DFT results

Task: estimate the SCAN+rVV10 result for a molybdenum-for-zirconium substitution (Mo_Zr) in ZrSe3 (P2_1/m) (1/12 substitution) (remark: doubtful: the moment doesn't fit the electron count, so bands are partly filled on this k-mesh).
Answer: cell spin magnetic moment 0.668 μB and largest single-site spin moment (m_max) 0.956 μB

Task: estimate the r²SCAN+rVV10 result for Co2PtNi (100) (I4/mmm) (3.6 Å thin film).
Answer: work function 4.92 eV

Q: What does GGA-PBEsol give for neutral ruthenium on the tantalum site (Ru_Ta) in Hf3TaRu2 (P4/mmm) (24-atom simulation cell)?
A: The average outward relaxation of the first-neighbor shell around the defect is -0.032 Å and the largest displacement of a host atom is 0.062 Å.

Q: What does GGA-PBEsol give for Ti5WMn4 (110) (P4/mmm) (8.4 Å thin film)?
A: The work function is 4.62 eV.

Q: What does r²SCAN give for Rh2Sn3 (11-20) (P6_3/mmc) (6.3 Å thin film)?
A: The E_surf is 1.15 J/m².

Q: What does HSE give for a (100)-oriented film of MgLa2Ga2 (ca. 8 Å thick, in the ordered crystal's own setting)?
A: The calculated band-gap energy is 0.00 eV.

Q: What does HSE give for a neutral thallium vacancy (V_Tl) (9-fold site) in Tl3FeCl5 (Fmmm) (36-site supercell, all Δμ = 0 relative to the elemental phases) (remark: doubtful: it includes the strain energy of another functional's geometry)?
A: The energy of formation is 2.06 eV.

Task: estimate the AM05 result for neutral tungsten on the chromium site (W_Cr) in WCr4Al (F-43m) (24-site supercell, all Δμ = 0 relative to the elemental phases) (remark: doubtful: it includes the strain energy of another functional's geometry).
Answer: energy of formation 0.66 eV

Q: What does r²SCAN give for a neutral tantalum vacancy (V_Ta) (site 1 of 3) in Hf3Ta4NbC8 (P2/m) (32-atom simulation cell)?
A: The average outward relaxation of the first-neighbor shell around the defect is 0.066 Å and the largest displacement of a host atom is 0.105 Å.

Task: estimate the r²SCAN result for substitutional gold (Au_Ni) in hexagonal close-packed Ni (1/36 substitution).
Answer: substitution energy 0.71 eV

Q: What does PBEsol+DMFT give for V substituting for Ti in BaTiN2 (P4/nmm) (1 in 8)?
A: The maximum PM-phase persistent d-shell moment is 0.732 μB and the largest instantaneous d-shell magnetic moment is 1.705 μB.

Q: What does r²SCAN give for an iridium-for-rhodium substitution (Ir_Rh) in RhPt5In2 (Pbam) (1/4 substitution)?
A: The density of states within about 0.4 eV of the Fermi energy is 0.732 states/eV per atom.

Task: estimate the r²SCAN result for TiVW (100) (P4/nmm) (9.3 Å thin film).
Answer: work function 3.81 eV

Q: What does DD-r²SCANH give for a neutral Na-on-Al antisite in NaAlPb2O6 (R3) (40-atom cell) (remark: doubtful)?
A: The calculated largest energy gap near the Fermi level is 1.925 eV.

Task: estimate the r²SCAN+SOC result for Zr3Rh2AuAl3 (P-62m).
Answer: density of states within about 0.4 eV of the Fermi energy 0.372 states/eV per atom

Task: estimate the r²SCAN result for a neutral lithium interstitial (Li_i) in HfSiC2 (P-4m2) (32-site supercell, all Δμ = 0 relative to the elemental phases) (remark: doubtful).
Answer: energy of formation -0.02 eV